DFT results

We ran r2SCAN on neutral antisite hafnium on the rhenium sublattice (Hf_Re) (site 2 of 2) in HfRe2 [P6_3/mmc, no. 194] (36-atom cell, Re-rich) and found that its defect formation energy is 2.00 eV.
We ran r2SCAN on neutral antisite indium on the arsenic sublattice (In_As) in In2GaP2As [P3m1, no. 156] (24-atom cell, from the pure elements) (remark: doubtful) and found that its defect formation energy is 2.05 eV.
When a neutral vacant tin site (Va_Sn) in SnGe6C [P3m1, no. 156] (32-atom cell, from the pure elements) is calculated with MACE-MPA-0 (machine-learned potential), the defect formation energy is 3.35 eV.
We ran LDA on a neutral vacant sulfur site (Va_S) (site 3 of 3) in Zr2S3Se [P3m1, no. 156] (54-atom cell, from the pure elements) (remark: doubtful: it includes the strain energy of another functional's geometry) and found that its defect formation energy is 3.49 eV.
When a neutral vacant boron site (Va_B) (site 2 of 4) in InAlB4N6 [Cm, no. 8] (36-atom cell, from the pure elements) is calculated with SevenNet-0 (machine-learned potential), the defect formation energy is 2.98 eV.
We ran PBE+D4 on a neutral Al vacancy (next to 4 As) in Ga2AlNAs2 [Pm] (24-atom cell, from the pure elements) (remark: doubtful: it includes the strain energy of another functional's geometry) and found that its defect formation energy is 2.26 eV.
When a neutral vacant aluminum site (Va_Al) in a sheet of MgAl2H8 (44-atom cell, from the pure elements) is calculated with SCAN (remark: doubtful: it includes the strain energy of another functional's geometry), the defect formation energy is 6.76 eV.
We ran revPBE on the neutral arsenic self-interstitial (As_i) in In3PAs2 [I-4m2, no. 119] (under -1.5% of biaxial strain in the (001) plane, 30-atom cell, from the pure elements) (remark: doubtful: it includes the strain energy of another functional's geometry) and found that its defect formation energy is 3.57 eV.